Calculated properties

monoclinic Ti2V2C3 [C2/m, monoclinic] | DFT-r2SCAN | ε2^inter(3 eV): 14 | ε2^inter(5 eV): 11
tetragonal Mg2NiAu4 [I4/mmm, tetragonal] | DFT-r2SCAN | ε2^inter(0.5 eV): 62 | ε2^inter(0.75 eV): 86 | ε2^inter(1 eV): 62 | ε2^inter(1.25 eV): 37 | ε2^inter(1.5 eV): 30 | ε2^inter(2 eV): 26
monoclinic La4IrSe2S [P2/m, monoclinic] | r²SCAN+rVV10 | ε2^inter(3 eV): 8.5 | ε2^inter(5 eV): 7.2
V2Pd2C [R-3m] | DFT-r2SCAN | ε2^inter(0.5 eV): 80 | ε2^inter(0.75 eV): 49 | ε2^inter(1 eV): 32 | ε2^inter(1.25 eV): 24 | ε2^inter(1.5 eV): 22 | ε2^inter(2 eV): 33
tetragonal MgAu5Zn [P4/mmm, tetragonal] | DFT-r2SCAN | ε2^inter(0.5 eV): 101 | ε2^inter(0.75 eV): 51 | ε2^inter(1 eV): 30 | ε2^inter(1.25 eV): 21 | ε2^inter(1.5 eV): 15 | ε2^inter(2 eV): 6.0
tetragonal La2TiRh4Ge3 [P-4m2, tetragonal] | DFT-r2SCAN | ε2^inter(3 eV): 17 | ε2^inter(5 eV): 8.2
monoclinic Y6C2ON2 [C2/m, monoclinic] | DFT-r2SCAN | ε2^inter(0.5 eV): 12 | ε2^inter(0.75 eV): 7.6 | ε2^inter(1 eV): 8.4 | ε2^inter(1.25 eV): 9.2 | ε2^inter(1.5 eV): 9.2 | ε2^inter(2 eV): 7.2
tetragonal Ba2Mg4GaGe3 [P-4m2, tetragonal] | DFT-r2SCAN | ε2^inter(0.5 eV): 26 | ε2^inter(0.75 eV): 19 | ε2^inter(1 eV): 16 | ε2^inter(1.25 eV): 10 | ε2^inter(1.5 eV): 8.2 | ε2^inter(2 eV): 10
tetragonal Y2PdPt [P4/mmm, tetragonal] | DFT-r2SCAN | ε2^inter(0.5 eV): 23 | ε2^inter(0.75 eV): 8.8 | ε2^inter(1 eV): 6.1 | ε2^inter(1.25 eV): 9.6 | ε2^inter(1.5 eV): 11 | ε2^inter(2 eV): 7.8
monoclinic PdIrSe4 [P2/m, monoclinic] | r²SCAN+rVV10 | ε2^inter(3 eV): 11 | ε2^inter(5 eV): 6.2
cubic YTiIr2 [Fm-3m, cubic] | DFT-r2SCAN | ε2^inter(0.5 eV): 70 | ε2^inter(0.75 eV): 55 | ε2^inter(1 eV): 43 | ε2^inter(1.25 eV): 35 | ε2^inter(1.5 eV): 24 | ε2^inter(2 eV): 13
monoclinic Hf2Rh3Zn2 [C2/m, monoclinic] | DFT-r2SCAN | ε2^inter(3 eV): 13 | ε2^inter(5 eV): 14